When orthorhombic Ni₃AgCu₂Al₂ (Pmmm, orthorhombic) is calculated with r²SCAN, the ΘD (elastic) is 436.8 K.

We ran GGA-PBEsol on orthorhombic YGe₃ (Cmcm, orthorhombic) (at 2 GPa) and found that its ΘD (elastic) is 374.5 K.

When Pd2Cu2Sn (C2/m) is calculated with GGA-PBEsol, the ΘD (elastic) is 251.0 K.

When monoclinic Al₅GaNP₃As₂ (Pm, monoclinic) is calculated with GFN1-xTB (tight binding), the ΘD (elastic) is 394.3 K.

When orthorhombic Ta₃Co₄Ge₂Si₂ (Immm, orthorhombic) is calculated with r²SCAN, the ΘD (elastic) is 469.3 K.

We ran HSE on Sc2InS (R-3m) and found that its ΘD (elastic) is 387.3 K.

In the lab, TiC (Fm-3m) shows a Debye temperature of 940 K (from elastic constants, per gram-atom of alloy). We ran PET-MAD-S 1.6 (machine-learned potential) on TiC (P63/mmc) and found that its ΘD (elastic) is 862.4 K.

We ran r²SCAN on PtGe2 (Pnnm) and found that its ΘD (elastic) is 304.1 K.

We ran BEEF-vdW on rhombohedral LiYbO₂ (lithium ytterbium oxide) (R3̄m, rhombohedral) and found that its ΘD (elastic) is 344.0 K.

When orthorhombic Ti₄ReCo (Cmmm, orthorhombic) is calculated with GGA-PBEsol, the ΘD (elastic) is 413.5 K.

When orthorhombic NbIrSi (Pnma, orthorhombic) is calculated with HSE, the ΘD (elastic) is 472.1 K.

When monoclinic Y₂S₃ (yttrium(III) sulfide) (P2₁/m, monoclinic) (keeping the Bi₂S₃ lattice) is calculated with SOGGA, the ΘD (elastic) is 257.7 K.